Calculations on Cl at a Σ = 13 (431)[1̄11] symmetric tilt GB in body-centred cubic Mo (one solute atom per 1.01 nm²) with RPBE (remark: the same calculation in r2SCAN missed its lab check) yield a solute segregation energy to the lowest-energy site from a substitutional site in bulk Mo (negative if bound) of -1.40 eV.